Calculated properties

[r2SCAN+rVV10] hybrid organosilica glass (SiCOH) with CH₂ substituted for one in four bridging oxygens (simulation cell Si₃₂C₁₆O₄₈H₃₂), reaction Si-C + H2S → Si-SH + H-C of one molecule with one Si-C bond, one Si–C site (1.87 Å) chosen for a low transition state, Si attacked and bonded to 2 O and 2 C, C leaving and bonded to 2 H and 2 Si at 109°, 110° and 111° to the bond, in the bare network before the molecule arrives (remark: the glass is a bond-switching model): QTAIM charge of the attacked Si center = 3.04 e, Bader charge of the leaving carbon = -1.44 e
[r2SCAN+rVV10 with HSE06 band edges] rock-salt PbSe [Fm-3m], Be on Pb's site, in the growth that favours it most, with chemical potentials relative to the elements of -0.55 eV for Be and 0 eV for Pb (remark: not checked against measurements): E_form at the VBM (q = 0) = 1.22 eV, ΔHf (EF = E_VBM + Eg/2) = 1.22 eV
[HSE06 on r2SCAN geometries] amorphous In-Zn-O with In:Zn = 2:1, Zn atom (bonded to 3 O and 1 H; to 4 O without the defect; 1.67 Å from the defect) at interstitial H (charge -1; as H on metal; nearest metals Zn at 1.6 Å, Zn at 1.7 Å, In at 2.9 Å, In at 3.3 Å and Zn at 3.6 Å) (remark: such values missed their lab check; a learned potential made the glass; usually not the lowest form at this charge; includes a lasting rearrangement of the glass): C_Q(⁶⁷Zn) = -11.3 MHz
[HSE06 ΔSCF on r2SCAN geometries] monoclinic gallia, complex formed by a Si-on-Ga substitution and an In-on-Ga substitution, charge +1, on the Ga site with 6 O at 1.94 to 2.07 Å and the Ga site with 4 O at 1.84 to 1.87 Å, atom: O with 1 Si at 1.64 Å, 1 Ga at 1.88 Å and 1 In at 2.16 Å, 1.6 Å from the defect (remark: such values missed their lab check): oxygen 1s core-electron binding energy minus its value at the same site in the defect-free lattice = 1.17 eV, O 1s XPS chemical shift vs. the mean of all oxygen sites in the defect-free crystal = 1.30 eV
[DFT (r2SCAN)] IrAl₃ (011̄2) surface [P6₃/mmc, no. 194], Na₃As-type, slab thickness 16.0 Å, 1×1 supercell, relaxed, Ir and Al together outermost top and bottom, interlayer spacing at the cut 0.89 Å: vacuum work function = 4.25 eV
[r2SCAN+rVV10] polar orthorhombic Hf₀.₅Zr₀.₅O₂ (space group Pca2_1) with 6.25% of the cations replaced by Sc and 6.25% by P, zero stress, one Hf₁₄Zr₁₄Sc₂P₂O₆₄ special quasirandom structure (SQS): effective coordination number of P = 4.2, average bond length of P = 1.609 Å, effective coordination number of O = 3.0, average bond length of O = 2.056 Å
[PBEsol on HSE06 geometries] alpha-aluminium oxide [R3̄c, no. 167], complex formed by a Mg-on-Al substitution and a Mg-on-Al substitution, charge +1, spin 3/2, about C1 symmetry, nucleus: Mg with 6 O at 1.94 to 2.18 Å, part of the defect, 1.99 Å from the atom with the most spin (remark: the ground state is unsure): e²qQ/h for ²⁵Mg = 7.63 MHz, spin density integrated over the atom's Voronoi cell = 0.005 electrons
[RPBE//rev-vdW-DF2] reaction Al(N(CH3)2)2(CH3O)* → Al(N(CH3)2)(CH3O)* + N(CH3)2* on Al-terminated D023-ZrAl3(110) (remark: this method puts whole depositions too far uphill): reaction energy with each species adsorbed separately = -0.22 eV
[DD-PBE0 on HSE06 geometries] BN [F-43m], C on N's site next to C on N's site, charge +1, spin 1/2, about C2v symmetry, nucleus: B with 3 N at 1.51 to 1.53 Å, 1.93 Å from the atom with the most spin, mean of 2 alike: isotropic hyperfine parameter a for ¹¹B = -2.05 MHz, ¹¹B anisotropic hyperfine constant b (A∥ = a + 2b) = 4.02 MHz, ¹¹B quadrupolar coupling constant CQ = 2.53 MHz, spin density integrated over the atom's Voronoi cell = 0.038 electrons
[rev-vdW-DF2] TiSi₂(131) surface step CH₃NC(ad) → CH₂NC(ad) + H(ad) (Strukturbericht C54, Si/Ti-terminated, cell edges a < b < c) (remark: not checked against measurements): reaction energy with each species adsorbed separately = 0.50 eV
[ωB97M-V/SMD//B3LYP-D4] splitting of the Si–N linkage of Si(NH₂)(OH)₂-NHSiH₃ (a molecular model of silicon nitride) by a pair of HF molecules in aqueous media, 3 more waters included explicitly, 1 mol dm⁻³ etchant with its components already associated, proceeds associatively (remark: this method missed its lab check; the change with temperature is unreliable; probably overstates the barrier, as another protonated group would leave first; ωB97M-V's Si-N barriers are far below those from measured etch rates): maximum Gibbs energy rise from the reactants or any minimum to a later transition state at 80 °C = 31.3 kJ mol⁻¹, decadic logarithm of the Eyring–Polanyi rate per bond in s⁻¹ at 80 °C with the pre-formed etchant complex at 1 mol dm⁻³ = 8.2
[DFT (r2SCAN)] monoclinic HfO2 [P21/c], S on O's site next to Sn on Hf's site, charge +4, at a 3-fold site of O, C1 symmetry, local vibrational mode: the 2nd highest of 2, mainly a stretch of O-S (remark: its lab check passed, but had no case like this): harm. freq. = 870 1/cm, harmonic frequency with ³⁴S substituted for the defect's ³²S = 863 1/cm, ¹⁸O-labelled mode wavenumber in the harmonic approximation (label replacing one ¹⁶O at 1.59 Å from the S of the defect) = 839 1/cm
[rev-vdW-DF2] surface reaction AlH(CH₃)₂(ads) → Al(CH₃)₂(ads) + H(ads) on Al/Ni-terminated NiAl(110) initially covered with CH₃ at 7.5 per nm², supercell area of 0.94 nm² (remark: this method missed its lab check on clean surfaces' barriers; the layer rearranges into a higher form than its reference, and a lower one may exist; an adsorbed state may be short-lived; the layer rearranges into a lower form than its reference; the layer has a lower arrangement that the search missed; counts from the reactant's rearranged layer; the top may be too high, as its layer is in a higher form than the reactant's): reverse barrier referenced to the products adsorbed separately = 0.29 eV
[HSE06 ΔSCF] nitrided SiO2 on Si(001), Si atom (bonded to 1 O at 1.67 Å, 1 N at 1.71 Å and 2 Si at 2.34 Å; bonded to the added N; 1.2 Å into the Si from the interface) at a regular Si-Si bond with added NH (charge 0; 0.8 Å into the Si from the interface) in a stack (remark: atoms' shifts narrowly missed their lab check; one small model of the interface; the frozen core made Si's shifts 12% too large in test molecules): Si 2p core-level shift relative to the mean binding energy inside defect-free Si = 1.41 eV
[HSE06 on r2SCAN geometries] amorphous In-Ga-O with In:Ga = 1:5, O atom (bonded to 1 In and 3 Ga; 3.89 Å from the defect) at an O vacancy (charge 0; the missing O was bonded to 1 In and 2 Ga; nearest metals In at 1.8 Å, Ga at 1.8 Å, Ga at 3.0 Å, Ga at 3.1 Å and Ga at 3.5 Å) (remark: such values missed their lab check; a learned potential made the glass): ¹⁷O C_Q = -2.57 MHz
[ωB97M-V/SMD//B3LYP-D4] aqueous cleavage of the Si-O bond of Si(CH3)2-O in the ring Si(CH3)2O(SiH2O)3 (a cluster model of a low-k organosilicate) by acid hydrolysis with H3O⁺, associative pathway, 3 additional explicit waters, etchant concentration 1 mol/L (remark: this method missed its lab check; a structure keeps a stray imaginary mode; probably too high, as the hydronium must stay beside the bond): ΔEel(separated reactants → intermediate adduct) = 30.0 kJ mol⁻¹
[r2SCAN with half a core hole] amorphous Ga-Zn oxide (Ga:Zn = 5:1), O atom (neighbours Ga at 1.82 Å (which has 4 O), Ga at 1.96 Å (4 O), Zn at 2.07 Å (6 O)), defect-free, quenched sample 6, 1 eV broadening, energy scale calibrated to ZnO's measured peak (remark: such values missed their lab check; a learned potential made the glass): O K-edge absorption onset at a cross section of 0.25 Mb = 532.02 eV, normalized first moment of the O K-edge XAS spectrum over 528–548 eV = 538.94 eV, 1st peak energy in O K-XANES (of 2 peaks) = 534.5 eV, energy position of oxygen K-edge XANES peak 2 of 2 = 541.4 eV
[hybrid DFT (HSE06)] monoclinic zirconium oxide [P2₁/c, no. 14], complex formed by a Mg-on-Zr substitution and a Hf-on-Zr substitution, charge -1, spin 1/2, about C1 symmetry, nucleus: O with 1 Mg at 2.18 Å, 1 Zr at 2.20 Å and 1 Hf at 2.23 Å, with the most spin (remark: this charge is never the stable one): p-orbital spin population in the atom's PAW sphere = 0.690 electrons
[rev-vdW-DF2 on r2SCAN+rVV10 geometries] CaMgSi₂O₆ (amorphous), one H2 molecule, lowest-energy interstitial site of one cell, centre 2.13 Å from the nearest pristine host atom, shortest contact with the host H···O 2.17 Å (remark: not checked against measurements; a learned potential made the glass; bonds of the glass change): E(host + dissolved gas) − E(host) − E(free gas) = 0.07 eV
[DFT (PBEsol)] hafnium monocarbide (HfC) [Fm3̄m, no. 225], shear plane (111), shear direction [112̄], remaining stresses zero (remark: not checked against measurements; in r2SCAN an instability sets in before the peak): engineering shear strain γ at the ideal shear strength = 42 %
[hybrid DFT (HSE06)] rutile SnO2 [P42/mnm], F on O's site next to In on Sn's site, charge +1, spin 1/2, about Cs symmetry, nucleus: In with 5 O at 2.06 to 2.29 Å and 1 F at 2.32 Å, part of the defect, 2.29 Å from the atom with the most spin: NQCC of ¹¹⁵In = 264 MHz, quadrupole asymmetry parameter = 0.06, spin density integrated over the atom's Voronoi cell = -0.005 electrons, net s-electron spin within the atom's projector augmented-wave sphere = -0.002 electrons, p-orbital spin population in the atom's PAW sphere = -0.004 electrons, Nd↑ − Nd↓ in the atom's PAW sphere = -0.001 electrons
[HISS] bixbyite indium sesquioxide, complex formed by a H interstitial defect and a N-on-O substitution, spin magnetic moments of 0 and 1 μB in charge states +2 and +1, respectively, metastable in charge state +2 (remark: one charge is never the lowest (negative U); a lower electronic state was found; such values missed their lab check): Franck–Condon relaxation energy in charge state +2 after a vertical transition from charge state +1 = 2.41 eV
[r2SCAN+rVV10] α-cristobalite SiO₂(101) with a single-silanol density of 4.9 nm⁻², band of the rock of CH3 bonded to Si (the highest in wavenumber of 3 such; 3 modes per cell) at the reacting site before the step O-SiMe3* + SiCl4 → O-SiCl3* + SiMe3Cl (earlier: SiMe3(NMe2) binds at O-H and loses NMe2 as HNMe2), 1.6 nm² surface cell (remark: not checked against measurements): IR intensity per cell with the field normal to the surface = 25 km/mol
[PBEsol on HSE06 geometries] wurtzite gallium(III) nitride, complex formed by a Zn-on-Ga substitution and an As-on-N substitution, charge 0, spin 1/2, about Cs symmetry, nucleus: N with 3 Ga at 1.92 to 1.93 Å and 1 Zn at 1.96 Å, 3.25 Å from the atom with the most spin, mean of 2 alike: isotropic hyperfine parameter A_iso of ¹⁴N = 5.53 MHz, ¹⁴N dipolar HFCC A_dip (A∥ = A_iso + 2A_dip) = 3.77 MHz, e²Qq/h (¹⁴N) = -0.66 MHz, spin density integrated over the atom's Voronoi cell = 0.074 electrons
[harmonic transition-state theory on rev-vdW-DF2] the reaction N2O* → NO* + N* on Mo(110) precovered with 2.3 (Cp) per nm², 1.75 nm² cell (remark: this method missed its lab check on clean surfaces' barriers; an adsorbed state may be short-lived; it may split as it lands): log10 kf(200 °C) in s⁻¹ = 8.5, log10 kf(300 °C) in s⁻¹ = 9.3, log10 kf(400 °C) in s⁻¹ = 9.8
[PBEsol on r2SCAN geometries] pentatitanium trisilicide (Ti₅Si₃) [P6₃/mcm, no. 193], Zr diffusion by exchange with a vacancy, occupying the Ti lattice site, associated with a missing Ti atom (remark: not checked against measurements; a structure wasn't relaxed in its final electronic state; activation energies built on it missed their lab check): migration energy along [001] = 2.90 eV, upper bound on the 3D migration barrier = 3.72 eV, highest transition-state energy among the impurity hops, referenced to the ground-state impurity–vacancy complex = 2.63 eV
[PBEsol on r2SCAN geometries] AuAl2 [Fm-3m], dissolved Co, rich limits set by the pure elements or spontaneous vacancies, ignoring other compounds (remark: the same calculation in r2SCAN missed its lab check): activation energy for Al-vacancy-mediated diffusion at equilibrium under Au-rich conditions, referenced to the most stable site = 2.82 eV, activation energy for Al-vacancy-mediated diffusion at equilibrium under Al-rich conditions, referenced to the most stable site = 5.53 eV
[CCSD(T)//ωB97X-D3(BJ)] gas-phase negative ion formation via e⁻ + OsOCl₄ → OsCl₄⁻ + O (remark: not checked against measurements; a large triples correction): 0 K thermochemical limit for the reaction = 0.66 eV
[optB86b-vdW on r2SCAN geometries] tantalum mononitride (TaN) [P6̄2m, no. 189], dissolved Sn, chemical-potential range limited by precipitation of the pure elements or by vacancies forming spontaneously, without other compounds as competing phases (remark: the same calculation in r2SCAN missed its lab check; may not be converged with the cell's size; this route is in doubt): activation energy for Ta-vacancy-mediated diffusion at equilibrium under Ta-rich conditions, referenced to the most stable site = 7.47 eV, activation energy for Ta-vacancy-mediated diffusion at equilibrium under N-rich conditions, referenced to the most stable site = 4.79 eV
[hybrid DFT (HSE06)] A-type lanthanum(III) oxide, Cr-on-La substitution, total spin moment of 1 μB in the +4 charge state and 0 μB in the +3 charge state (remark: an unsure charge correction; such energies were too low in their lab check): Eem for electron capture at q = +4 (vertical, if radiative) = 3.80 eV
[r2SCAN+rVV10] GeSe₂ (amorphous), one CO molecule, transition state at a single cell's bottleneck: centre to nearest atom of the empty glass 2.15 Å, shortest guest–glass separation C···Se 3.03 Å (remark: a learned potential made the glass): q_Bader(molecule) = -0.08 e, intramolecular bond length = 1.140 Å, maximum atomic displacement of the glass = 1.10 Å, strain energy of the glass network = 0.39 eV
[DFT-LDA] Ruddlesden–Popper (RP) compound Ca₄Hf₃O₁₀, (001) film biaxially strained by 0%, P21/c structure, indexed on the parent RP cell with a ≤ b, single domain, clamped at constant strain, 0 K (remark: not checked against measurements; the Ruddlesden-Popper cell can't hold tilts that may lower it): ΔD/(ε0 ΔE) normal to the film between E = ±1 MV/cm = 23.6, out-of-plane induced polarization at 1 MV/cm = 2.00 μC/cm2, stored energy density at an out-of-plane field of 1 MV/cm = 1.00 J/cm³